{"formula": "nitrided SiO2 on Si(001)", "case": "Si dangling bond (backed by three Si, a model of the Pb1 centre) near the interface, 0.6 Å into the Si from interface 2", "xc": "TASK", "remark": "one site in one model; shallow levels aren't counted", "q(EF = E_VBM), Si [e]": 0.00, "defect charge state with the Fermi level at the Si conduction band edge [e]": -1}
{"formula": "V_N defect in the interface region of Si3N4 on Si(001)", "case": "2.1 Å into the amorphous Si3N4 from interface 1, at a site bonded to 3 Si", "xc": "HSE", "remark": "one site in one model; shallow levels aren't counted", "q(EF = E_VBM), Si [e]": 1, "defect charge state with the Fermi level at the Si conduction band edge [e]": 0.00}